Calculated properties

When pharmacolite (CaHAsO4·2H2O) is calculated with r2SCAN+rVV10, the E_form is -1.60 eV/atom. We ran evGW0 on NaBr2(ClO2) in #5 and found that its calculated energy gap is 3.84 eV. When intermetallic Lu7Y2Pd6Cu in #123 is calculated with r²SCAN, the maximum zone-center phonon frequency without the nonanalytic correction is 140 1/cm, the min. optical phonon freq. is 20 1/cm and the Y vibrational wavenumber (in phase with its own images) is 96 1/cm. We ran r²SCAN on the barium cadmium arsenide BaCd4As3 in #166 and found that its ρ_calc is 6.34 g/cm³, its ΔE vs. competing phases is 73 meV atom⁻¹, its E_coh per atom is 2.35 eV/atom and its density of states at the Fermi level is 0.20 per eV per atom. We ran r2SCAN+rVV10 on K2LiBAs2 in #71 and found that its ρ_calc is 2.49 g/cm³ and its E_coh per atom is 3.07 eV/atom. We ran r2SCAN+rVV10 on CsScSn2O6 in C2/m and found that its ρ_calc is 5.50 g/cm³, its ΔE vs. competing phases is 13 meV atom⁻¹ and its E_coh per atom is 5.32 eV/atom. We ran r²SCAN on delafossite YCuO2 in #166 and found that its bulk modulus of elasticity is 128 GPa, its shear modulus G is 36 GPa and its Young's modulus (Y) is 100 GPa. We ran r2SCAN+rVV10 with independent particles and G0W0's gap, where absorption reaches 1 per μm on Nb3TeI7 in #156 (gap: G0W0, wavelength: 1064, thickness: 500) and found that its E(α = 1 μm⁻¹) is 1.20 eV. When intermetallic Rh2GaAl in #123 is calculated with r²SCAN, the ρ_calc is 9.41 g/cm³, the ΔE vs. competing phases is 0 meV atom⁻¹, the E_coh per atom is 5.28 eV/atom and the density of states at the Fermi level is 0.27 per eV per atom. We ran HSE on Ba4ZnSn2WO12 in P4/mmm and found that its calculated energy gap is 2.80 eV. We ran r²SCAN on Sc3TcAl3Ge2 in P-62m and found that its E_form is -0.72 eV/atom. When O3-NaScO2 is calculated with HSE, the calculated lowest direct bandgap is 6.54 eV. When Nb2CCl2 in #164 is calculated with r2SCAN+rVV10, the E_form is -1.25 eV/atom. We ran r²SCAN on the lutetium indium carbide Lu2InC in #194 and found that its volume per atom is 20.9 Å³/atom. We ran HSE06, on the structure from r2SCAN on Ti(SeO3)2 in #14 and found that its ion-clamped dielectric constant from the HSE06 hybrid functional is 3.98. When intermetallic LiAl3 in #194 is calculated with isotropic Eliashberg theory in PBEsol, the isotropic Migdal–Eliashberg critical temperature is 1.3 K. When the silver tin chloride AgSnCl3 in #161 is calculated with r²SCAN, the ion-clamped dielectric constant (r²SCAN) is 4.13. We ran DD-RSH-CAM on the potassium vanadium fluoride K2VF7 in #67 and found that its calculated energy gap is 7.78 eV. When the lithium calcium nitride LiCaN in #62 is calculated with r2SCAN+rVV10, the ρ_calc is 2.41 g/cm³, the ΔE vs. competing phases is -41 meV atom⁻¹ and the E_coh per atom is 3.69 eV/atom. We ran a learned potential, on a structure that the potential relaxed and DFT didn't on intermetallic ZrIrGa in #216 and found that its equilibrium volume V0 from ML force field relaxation only (no DFT relaxation) is 19.36 Å³/atom, its energy of formation ΔEf from a machine-learned interatomic potential at the geometry optimized with that potential rather than DFT is -0.607 eV/atom and its MLP-predicted formation energy with respect to competing phases for a structure relaxed by the MLP only, without DFT is 295 meV atom⁻¹. We ran r2SCAN+rVV10 on W(BO3)2 in P-3 and found that its net magnetization is 0.00 Bohr magnetons per atom. When the silver zinc chloride Ag2ZnCl6 in #12 is calculated with r2SCAN+rVV10, the E_form is -0.83 eV/atom. We ran HSE on the thallium copper zirconium selenide TlCuZrSe3 in #63 and found that its calculated lowest direct bandgap is 1.09 eV and its calculated SOC-corrected band gap is 0.99 eV. When the aluminum tin oxide AlSnO3 in #162 is calculated with HSE, the calculated lowest direct bandgap is 3.55 eV.